| Compound | Space group | Functional | Result |
|---|---|---|---|
| Fe3VSb2(PO4)6 | P1 | r2SCAN+U | hole effective density of states (Nv) at 300 K 1e+21 cm⁻³; spacing between the uppermost valence band and the next one of like spin 0.05 eV; energy offset to the valence-band maximum of the other spin channel 1.52 eV |
| C26H22CuN4O10 | P-1 | r2SCAN+rVV10 | hole effective density of states (Nv) at 300 K 4.5e+20 cm⁻³; spacing between the uppermost valence band and the next one of like spin 1.09 eV; energy offset to the valence-band maximum of the other spin channel 0.28 eV |
| Bi4(BO3)4(O2) | P-1, No. 2 | r²SCAN | hole effective density of states (Nv) at 300 K 4.6e+20 cm⁻³; spacing between the uppermost valence band and the next one of like spin 0.01 eV; energy offset to the valence-band maximum of the other spin channel 0.01 eV |
| CaZn3V4O12 | P-1, No. 2 | r2SCAN+U | hole effective density of states (Nv) at 300 K 2.4e+20 cm⁻³; spacing between the uppermost valence band and the next one of like spin 0.13 eV; energy offset to the valence-band maximum of the other spin channel 1.22 eV |
| InNb4Te4Se4 | R3m | r2SCAN+rVV10 | hole effective density of states (Nv) at 300 K 4.7e+20 cm⁻³; spacing between the uppermost valence band and the next one of like spin 0.25 eV; energy offset to the valence-band maximum of the other spin channel 0.18 eV |
| AgVCl5 | C2/c, No. 15 | r2SCAN+U+rVV10 | hole effective density of states (Nv) at 300 K 1.5e+20 cm⁻³; spacing between the uppermost valence band and the next one of like spin 0.13 eV; energy offset to the valence-band maximum of the other spin channel 0.04 eV |
| Rb2KNpO4 | C2/m, No. 12 | r²SCAN | hole effective density of states (Nv) at 300 K 1.2e+21 cm⁻³; spacing between the uppermost valence band and the next one of like spin 0.50 eV; energy offset to the valence-band maximum of the other spin channel 1.73 eV |
| Cs4VS4 | P4_2/nmc, No. 137 | r2SCAN+rVV10 | hole effective density of states (Nv) at 300 K 9.9e+19 cm⁻³; spacing between the uppermost valence band and the next one of like spin 0.00 eV; energy offset to the valence-band maximum of the other spin channel 1.56 eV |
| KEuP4O12 | P2_1, No. 4 | r²SCAN | hole effective density of states (Nv) at 300 K 8e+20 cm⁻³; spacing between the uppermost valence band and the next one of like spin 0.00 eV; energy offset to the valence-band maximum of the other spin channel 0.04 eV |
| GdRuO4 | P-1 | r²SCAN | hole effective density of states (Nv) at 300 K 7e+19 cm⁻³; spacing between the uppermost valence band and the next one of like spin 0.06 eV; energy offset to the valence-band maximum of the other spin channel 0.08 eV |
| CaInVF6 | P312 | r2SCAN+U | hole effective density of states (Nv) at 300 K 1.1e+20 cm⁻³; spacing between the uppermost valence band and the next one of like spin 0.18 eV; energy offset to the valence-band maximum of the other spin channel 0.81 eV |
| Tl2VI4Br2 | C2/m, No. 12 | r2SCAN+U+rVV10 | hole effective density of states (Nv) at 300 K 6.5e+19 cm⁻³; spacing between the uppermost valence band and the next one of like spin 0.12 eV; energy offset to the valence-band maximum of the other spin channel 0.04 eV |
| NaMnCrF6 | P321, No. 150 | r2SCAN+U | hole effective density of states (Nv) at 300 K 7.6e+20 cm⁻³; spacing between the uppermost valence band and the next one of like spin 0.00 eV; energy offset to the valence-band maximum of the other spin channel 0.78 eV |
| RbPuSnSe3 | P2_1/m, No. 11 | r2SCAN+rVV10 | hole effective density of states (Nv) at 300 K 7.7e+19 cm⁻³; spacing between the uppermost valence band and the next one of like spin 0.24 eV; energy offset to the valence-band maximum of the other spin channel 0.58 eV |
| CrN6H18I7 | C2/m, No. 12 | r2SCAN+U+rVV10 | hole effective density of states (Nv) at 300 K 1.5e+20 cm⁻³; spacing between the uppermost valence band and the next one of like spin 0.04 eV; energy offset to the valence-band maximum of the other spin channel 0.00 eV |
| CaV2O(PO4)2 | Pnma | r2SCAN+U | hole effective density of states (Nv) at 300 K 1.6e+20 cm⁻³; spacing between the uppermost valence band and the next one of like spin 0.00 eV; energy offset to the valence-band maximum of the other spin channel 2.35 eV |
| KPuO2 | R-3m, No. 166 | r²SCAN | hole effective density of states (Nv) at 300 K 4.5e+19 cm⁻³; spacing between the uppermost valence band and the next one of like spin 0.49 eV |
| Rb2Pt3USe6 | Fmmm, No. 69 | r2SCAN+rVV10 | hole effective density of states (Nv) at 300 K 5.1e+19 cm⁻³; spacing between the uppermost valence band and the next one of like spin 0.15 eV; energy offset to the valence-band maximum of the other spin channel 0.42 eV |
| Fe3(P2O7)2 | P1, No. 1 | r2SCAN+U | hole effective density of states (Nv) at 300 K 1.8e+21 cm⁻³; spacing between the uppermost valence band and the next one of like spin 1.69 eV; energy offset to the valence-band maximum of the other spin channel 1.43 eV |
| CsCeS2 | R-3m | r2SCAN+rVV10 | hole effective density of states (Nv) at 300 K 2.4e+21 cm⁻³; spacing between the uppermost valence band and the next one of like spin 2.05 eV; energy offset to the valence-band maximum of the other spin channel 2.07 eV |
| CuMgMn3O8 | C2/m, No. 12 | r2SCAN+U | hole effective density of states (Nv) at 300 K 9.3e+19 cm⁻³; spacing between the uppermost valence band and the next one of like spin 1.05 eV; energy offset to the valence-band maximum of the other spin channel 0.39 eV |
| Na2CaNpCl8 | P2/m, No. 10 | r2SCAN+rVV10 | hole effective density of states (Nv) at 300 K 5.4e+20 cm⁻³; spacing between the uppermost valence band and the next one of like spin 0.00 eV; energy offset to the valence-band maximum of the other spin channel 0.15 eV |
| CeSmO2Cl2 | P4mm | r2SCAN+U | hole effective density of states (Nv) at 300 K 9.1e+20 cm⁻³; spacing between the uppermost valence band and the next one of like spin 2.83 eV; energy offset to the valence-band maximum of the other spin channel 2.83 eV |
| KCo2CrCl8 | R-3, No. 148 | r2SCAN+U+rVV10 | hole effective density of states (Nv) at 300 K 4.7e+20 cm⁻³; spacing between the uppermost valence band and the next one of like spin 0.12 eV; energy offset to the valence-band maximum of the other spin channel 0.08 eV |
| RbKMnO4 | Pnma, No. 62 | r2SCAN+U | hole effective density of states (Nv) at 300 K 2.3e+20 cm⁻³; spacing between the uppermost valence band and the next one of like spin 0.00 eV; energy offset to the valence-band maximum of the other spin channel 1.54 eV |
| RbCr3O5 | C2/m, No. 12 | r2SCAN+U | hole effective density of states (Nv) at 300 K 1.8e+20 cm⁻³; spacing between the uppermost valence band and the next one of like spin 0.01 eV; energy offset to the valence-band maximum of the other spin channel 0.05 eV |
| Sb2P5O16 | Pc | r²SCAN | hole effective density of states (Nv) at 300 K 2.4e+20 cm⁻³; spacing between the uppermost valence band and the next one of like spin 0.00 eV; energy offset to the valence-band maximum of the other spin channel 0.72 eV |
| Li2CaMnCl6 | R3, No. 146 | r2SCAN+U | hole effective density of states (Nv) at 300 K 8.6e+20 cm⁻³; spacing between the uppermost valence band and the next one of like spin 0.00 eV; energy offset to the valence-band maximum of the other spin channel 0.70 eV |
| BiFe2ScO6 | R3 | r2SCAN+U | hole effective density of states (Nv) at 300 K 8.8e+19 cm⁻³; spacing between the uppermost valence band and the next one of like spin 0.50 eV; energy offset to the valence-band maximum of the other spin channel 0.06 eV |
| Gd2TiO5 | Pnma, No. 62 | r²SCAN | hole effective density of states (Nv) at 300 K 1.1e+20 cm⁻³; spacing between the uppermost valence band and the next one of like spin 0.00 eV; energy offset to the valence-band maximum of the other spin channel 0.11 eV |
| K2Na(O2)4 | P-1, No. 2 | r²SCAN | hole effective density of states (Nv) at 300 K 2.7e+20 cm⁻³; spacing between the uppermost valence band and the next one of like spin 0.08 eV; energy offset to the valence-band maximum of the other spin channel 0.60 eV |
| Cu2CoMn3(PO4)6 | P1, No. 1 | r2SCAN+U | hole effective density of states (Nv) at 300 K 1.8e+20 cm⁻³; spacing between the uppermost valence band and the next one of like spin 0.21 eV; energy offset to the valence-band maximum of the other spin channel 0.69 eV |